When the Fe_Hf defect in monoclinic HfO2 (μ_tot(q = +1) = 5 μB, μ_tot(q = 0) = 4 μB) is calculated with r2SCAN (remark: the spin is unsure; one charge would lose its carrier to a band; the host also self-traps holes; such energies were too low in their lab check), the vertical photoionization energy (hole release from charge +1) is 0.90 eV.